DFT results

When a sheet of GaS (two layers, parallel, S over S) is calculated with HSE06@PBE, the theoretical smallest valence-to-conduction band gap at the same k-point is 3.399 eV.